Calculated properties

| formula | case | method | remark | mean energy change of the reaction on going from zero to this coverage [eV] |
|---|---|---|---|---|
| Ge(110), with one H on each top Ge atom, after adsorbing 8.8 O per nm² | reaction O(g) → O(surface), 1.36 nm² cell | RPBE//r2SCAN+rVV10 | r2SCAN+rVV10 missed its lab check on metals | -5.29 |